Simulation summary

Compound  Space group  System  Functional  Volume [Å³ per atom]
monoclinic Y2GeSiO7  Cm, no. 8  (010) biaxial strain, ε = +0.5%  SevenNet-l3i5 (machine-learned potential)  14.0
orthorhombic Fe14CoNi  Cmmm, no. 65  -  EAM (force field)  11.7
orthorhombic Ga2Al2SbPAs2  Aem2, no. 39  (010) biaxial strain, ε = -1.5%  MACE-MPA-0 (machine-learned potential)  23.7
SbBN2  P-6m2  -  LDA  11.9
rhombohedral WTiC2  R-3m, no. 166  -  LDA  9.9
tetragonal LiTiO3  P4mm, no. 99  -  r2SCAN  11.6
Pd3AgCu2Sn2  Pm  +1.6% biaxial strain in the (001) plane  r2SCAN  16.1
monoclinic Pt3PdGeSi3  Pm, no. 6  external pressure of 16 GPa  PBEsol  14.1
monoclinic HfPtS2Se2  P2/m, no. 10  -  PBE+D3(BJ)  21.4
Hf3Zr2C2N3  R3m  -  PW91  12.3
tetragonal Ta2VC3  I4/mmm, no. 139  -  PBE  10.7
orthorhombic Zr3VCN3  Amm2, no. 38  -  PBE  11.6